DFT results

Task: estimate the r2SCAN on r2SCAN+rVV10 geometries result for a surface Mo atom (bonded to 2 O and 10 Mo, and to O of the adsorbate; 1.1 Å below the adsorbate-free surface's top heavy atom) beside intact adsorbed tBuCOOH on Mo(110)-(2×1) with 0.5 ML of O in threefold hollow sites (coverage 0.89 per nm²).
Answer: Bader charge of Mo (ground state) 0.74 e and Bader charge of Mo (with the core hole, counting its charge) 0.28 e